First-principles data

MgP4 (P21/c); r²SCAN; Mg RMS displacement per axis at 0 K: 0.063 angstrom; P RMS displacement per axis at 0 K: 0.049 angstrom